Computed values

Y2ScIn3Se6 (C2/m), (010) surface, 18.0 Å film / PBEsol / surface energy 0.67 J/m2
LaIrGe2Si (I4mm, tetragonal), (100) slab, 6.6 Å slab / PBEsol / surface energy 1.25 J/m2
InP (P4_2/mnm, tetragonal), (001) slab, 18.7 Å slab / WC (remark: doubtful: it includes the strain energy of another functional's geometry) / surface energy 0.69 J/m2; vs lab value: InP (F-43m): surface energy = 0.86 J/m² (single crystal, (110) face, indentation bend fracture)
RuRh3 (I4/mmm), (100) surface, 5.7 Å film / PBEsol / surface energy 2.96 J/m2